DFT results

formula; symmetry; system; functional; remark; result
W₂Nb₂SSe₇; P3m1, #156; -; DFT (LDA); -; electronic DOS in a window of about ±0.4 eV centered on the Fermi energy 0.405 states/eV per atom
Pt3Mg; Pm-3m; -; LAK; -; electronic DOS in a window of about ±0.4 eV centered on the Fermi energy 0.773 states/eV per atom
paramontroseite VO₂; -; +2% biaxial strain parallel to (001); DFT-r2SCAN; -; "electronic DOS in a window of about ±0.4 eV centered on the Fermi energy 0.451 states/eV per atom; spin polarisation of the electronic states near the Fermi level 99.97 %; largest on-site spin moment 0.938 Bohr magnetons; strain energy per atom 5.081 meV atom⁻¹; mean in-plane stress σ∥ (positive = tensile) 3.969 GPa"
ZrCoNiGa; Imm2, #44; -; DFT-r2SCAN; -; "electronic DOS in a window of about ±0.4 eV centered on the Fermi energy 0.259 states/eV per atom; spin polarisation of the electronic states near the Fermi level 41.53 %; largest on-site spin moment 1.510 Bohr magnetons"
Pd₉Al₂In; Immm, #71; -; DFT-PBEsol; -; "electronic DOS in a window of about ±0.4 eV centered on the Fermi energy 0.579 states/eV per atom; Hill-averaged shear modulus GH 50.24 GPa; VRH-averaged elastic modulus E 138.1 GPa; frequency of the highest optical mode at Γ in the computed cell 239.4 cm-1; ν_VRH 0.375; polycrystalline P-wave velocity 4.873 km/s"
Pt₅Pd; P2/m, #10; -; DFT-r2SCAN; -; electronic DOS in a window of about ±0.4 eV centered on the Fermi energy 1.460 states/eV per atom
Ta₁₀VMo; C2/m, #12; -; vdW-DF3-opt1; -; electronic DOS in a window of about ±0.4 eV centered on the Fermi energy 1.254 states/eV per atom
Nb₃WS₈; C2/m, #12; -; rVV10; -; "electronic DOS in a window of about ±0.4 eV centered on the Fermi energy 0.539 states/eV per atom; Hill-averaged shear modulus GH 31.03 GPa; VRH-averaged elastic modulus E 76.90 GPa; frequency of the highest optical mode at Γ in the computed cell 380.6 cm-1; ν_VRH 0.239"
Ta₁₀MoW; C2/m, #12; -1.5% biaxial strain parallel to (001); TM; -; electronic DOS in a window of about ±0.4 eV centered on the Fermi energy 1.099 states/eV per atom
AuZn; Pmma, #51; fixed AuAg cell; DFT-r2SCAN; -; "electronic DOS in a window of about ±0.4 eV centered on the Fermi energy 0.312 states/eV per atom; frequency of the highest optical mode at Γ in the computed cell 125.9 cm-1"
Pt₃Sn₂Pb; R32, #155; -; DFT-HSE06; -; electronic DOS in a window of about ±0.4 eV centered on the Fermi energy 0.330 states/eV per atom
PtPd₃Mn₄; I4/mmm, #139; [100] axis strained by -3.6%, remaining dimensions unchanged; DFT-r2SCAN; -; "electronic DOS in a window of about ±0.4 eV centered on the Fermi energy 0.336 states/eV per atom; frequency of the highest optical mode at Γ in the computed cell 250.8 cm-1; largest on-site spin moment 4.138 Bohr magnetons; strain energy per atom 13.91 meV atom⁻¹; tension-positive uniaxial stress -8.569 GPa"
AgAl4Si; I41/amd; -; DFT (LDA); -; electronic DOS in a window of about ±0.4 eV centered on the Fermi energy 0.318 states/eV per atom
Hf₃InN₄; Pm3̄m, #221; -; DFT (LDA); -; "electronic DOS in a window of about ±0.4 eV centered on the Fermi energy 0.265 states/eV per atom; ΔH_mix relative to HfN (Fm3̄m) and InN (Fm3̄m) 150.6 meV atom⁻¹"
Pd₄In₃GaSn₄; P4̄3m, #215; -; DFT-PBEsol; -; "electronic DOS in a window of about ±0.4 eV centered on the Fermi energy 0.369 states/eV per atom; frequency of the highest optical mode at Γ in the computed cell 180.2 cm-1; ΔH_mix relative to PdInSn (F4̄3m) and PdGaSn (F4̄3m) 4.538 meV atom⁻¹"
PtSSe; P3m1, #156; pressurized to 6 GPa; DFT (LDA); -; electronic DOS in a window of about ±0.4 eV centered on the Fermi energy 0.237 states/eV per atom
Ba4Sc4AsP3; I4mm; -; MS-PBEl; -; electronic DOS in a window of about ±0.4 eV centered on the Fermi energy 0.888 states/eV per atom
La₂YFe₃Si₆; C2/m, #12; -; MS0; -; electronic DOS in a window of about ±0.4 eV centered on the Fermi energy 0.712 states/eV per atom
Ge₂Si₃C₂; R3m, #160; pressurized to 4 GPa; DFT-HSE06; -; electronic DOS in a window of about ±0.4 eV centered on the Fermi energy 0.110 states/eV per atom
Nb₆Pt₃CuNi₂; C2/m, #12; -; rev-vdW-DF2; -; electronic DOS in a window of about ±0.4 eV centered on the Fermi energy 0.698 states/eV per atom
ZrRu2N3; P4/mmm; -; WC; -; "electronic DOS in a window of about ±0.4 eV centered on the Fermi energy 0.930 states/eV per atom; spin polarisation of the electronic states near the Fermi level -3.94 %; largest on-site spin moment 0.527 Bohr magnetons"
TiPO₄; Cmcm, #63; -; DFT (LDA); doubtful; electronic DOS in a window of about ±0.4 eV centered on the Fermi energy 0.356 states/eV per atom
NaLiScMnSe4; P2/m; -; PBEsol+SOC; -; "electronic DOS in a window of about ±0.4 eV centered on the Fermi energy 0.240 states/eV per atom; largest on-site spin moment 3.829 Bohr magnetons; highest atom-resolved orbital moment mL in absolute value 0.025 Bohr magnetons"
Pt₈B₃C; P4/mmm, #123; -; DFT (LDA); -; electronic DOS in a window of about ±0.4 eV centered on the Fermi energy 0.334 states/eV per atom
NbSn₃S₈; P3̄m1, #164; -; TPSS; -; electronic DOS in a window of about ±0.4 eV centered on the Fermi energy 0.293 states/eV per atom
Mg₃Pd₆Ag₂Au; C2/m, #12; +0.8% biaxial strain parallel to (001); DFT-PBEsol; -; "electronic DOS in a window of about ±0.4 eV centered on the Fermi energy 0.422 states/eV per atom; strain energy per atom 1.542 meV atom⁻¹; mean in-plane stress σ∥ (positive = tensile) 2.005 GPa"
PdPtGe₂; Pmn2₁, #31; -; rev-vdW-DF2; -; electronic DOS in a window of about ±0.4 eV centered on the Fermi energy 0.292 states/eV per atom
Lu6NbO12; R-3; -; MS-PBEl; -; electronic DOS in a window of about ±0.4 eV centered on the Fermi energy 0.487 states/eV per atom
CaRu2P2; Fmmm; -; DFT-PBEsol; doubtful: it relaxed to a cell whose proportions differ from the given one's by over 8%; electronic DOS in a window of about ±0.4 eV centered on the Fermi energy 0.324 states/eV per atom
LaTaNbRu₃; I4/mmm, #139; -; DFT (LDA); -; electronic DOS in a window of about ±0.4 eV centered on the Fermi energy 0.658 states/eV per atom
Sr₂P; R3̄m, #166; -; DFT (LDA); -; electronic DOS in a window of about ±0.4 eV centered on the Fermi energy 0.562 states/eV per atom
BaPdGe₃; Fmm2, #42; -; vdW-DF2; -; electronic DOS in a window of about ±0.4 eV centered on the Fermi energy 0.427 states/eV per atom